First-principles data

InAl5P3As3 in P3m1, Sn substituting for Al (site 4 of 5), 6.67% Sn; MS2; density of states N(E) averaged over approximately EF ± 0.4 eV: 0.215 states/eV per atom
Mg3PdGa2Al3 in P31m, neutral Mg vacancy, 27-atom cell; rSCAN; density of states N(E) averaged over approximately EF ± 0.4 eV: 0.354 states/eV per atom
CaPd7 in Fm-3m, v_Pd (q = 0) (next to 2 Ca and 10 Pd), 32-atom simulation cell; optB88-vdW; density of states N(E) averaged over approximately EF ± 0.4 eV: 1.138 states/eV per atom
LaNi6Si4 in P-6m2, In_Si (9-fold site), 1 in every 12 substituted; optB88-vdW; density of states N(E) averaged over approximately EF ± 0.4 eV: 0.563 states/eV per atom